Computed values

| Formula | Space group | System | Method | Remark | ΔE_f (q = -3, E_F = E_VBM) at a hydrostatic volume change ΔV/V_0 = +1.5% [meV] | Change in defect formation energy at +2% biaxial strain in the (001) plane for charge state -3, with the Fermi level at the VBM [meV] | E_form(ε = +1%) − E_form(ε = 0), uniaxial σ ∥ [100], q = -3, E_F = E_V, lowest-energy orientation [meV] |
|---|---|---|---|---|---|---|---|
| anatase TiO2 | I41/amd | F on O's site next to a vacancy of Ti, in its lowest form at each charge | HSE06 | an unsure charge correction; not checked against measurements | -80 | -633 | -119 |